| Formula | Space group | System | Method | Result |
|---|---|---|---|---|
| Sm3Tl5 | Cmcm | (110) surface, ending in Tl over Sm | r²SCAN | surface energy 0.84 J/m² |
| chalcopyrite CuGaS2 | - | Ga-on-Cu antisite defect, in the growth that favours it most | r2SCAN with HSE06 band edges | formation energy with Fermi level at valence band top (charge +2) -0.64 eV; formation energy with Fermi level at valence band top (charge 0) 2.27 eV |
| potassium cadmium arsenide (KCd4As3) | R-3m | (0001) surface plane, outermost layer a half layer of K, subsurface As | r2SCAN+rVV10 | outer atoms move out from slab middle (K) -0.33 Å |
| ThCr2Si2-type CeIr2Si2 (001) | - | outermost layer a half layer of Ce, subsurface Si | r²SCAN | tensile surface stress averaged over directions 0.7 N/m |
| indium gallium aluminum oxide (InGa2AlO6) | C2/c | (001) surface plane, outermost layer O, subsurface 2 O, from the bulk band edges | HSE06 | electron affinity 4.34 eV |
| (Ga0.9165Gd0.0835)2O3 | C2/m | randomly mixed alloy | r²SCAN | mixing energy 43.0 meV/atom; interaction parameter 1.406 eV per shared site; net spin moment 0.00 μB/atom; density 6.12 g/cm³; volume above Vegard's law 1.5 % |
| scandium oxide (Sc16O15) | R-3m | (0001) surface plane, outermost layer a half layer of Sc, subsurface 4 O | r²SCAN | work function 3.92 eV |
| SrCaZnSbAs | Cmc21 | (130) surface, ending in Ca over Zn, from the bulk band edges | HSE06 | electron affinity 2.29 eV |